Simulation summary

| Compound | Symmetry | Case | Functional | Remark | Thermopower at 300 K for a doping level of 1e+18 cm⁻³ [μV K⁻¹] | Thermopower at 300 K for a doping level of 1e+19 cm⁻³ [μV K⁻¹] | Thermopower at 300 K for a doping level of 1e+20 cm⁻³ [μV K⁻¹] |
|---|---|---|---|---|---|---|---|
| rock-salt PbSe | Fm-3m | conduction-band electrons | r²SCAN + spin-orbit coupling | The undoped crystal's own electrons and holes change the coefficient by 10 μV/K or more up to 10¹⁸ per cm³ at 300 K, up to 10¹⁹ at 600 K and up to 10¹⁹ at 900 K, and the second set's often at heavier doping and lower temperature too. Those values hang on the gap, and on giving electrons and holes the same relaxation time. r2SCAN usually makes a gap too narrow. HSE06 gives these bands a gap of 0.14 eV | -167 | -108 | -51 |